interstitial C near the interface of SiO2 on the polar faces of 4H-SiC (model 3), 0.6 Å into the amorphous SiO2 from interface 2, the C face, (000-1), of 4H-SiC against SiO2, bonded to 1 C + 1 O at charge +2, bonded to 1 C + 1 H + 2 Si at charge -2 by HSE06 (remark: one site in one model; includes a wider rearrangement of the stack; the defect moves or rebonds away from this site; not converged with the cell's size; this method missed its lab check; includes rebonding) => vertical level above valence band of 4H-SiC (charge +1 to 0) 2.34 eV, relaxation energy after the vertical transition (charge +1 to 0) 1.48 eV, mass-weighted displacement ΔQ between the charge states (+1/0) 12.9 amu^½ Å